DFT results

With HSE06, we obtain for a pair made of a vanadium atom occupying a Si lattice site and the C vacancy in 4H-SiC (P63mc, no. 186) (hh configuration (C at an h site, Si at an h site), magnetic moment 1 μB in charge state 0 and 0 μB in charge state -1) (remark: the spin is unsure; a lower electronic state was found; such values missed their lab check) an emission FWHM at 0 K for electron capture in charge state 0 of 0.44 eV.